DFT results

NbPt5 in Cmmm was studied in r2SCAN, where its K0 equals 262 GPa.
Ti4C2SbAs in P-6m2 was studied in r2SCAN, where its K0 equals 161 GPa.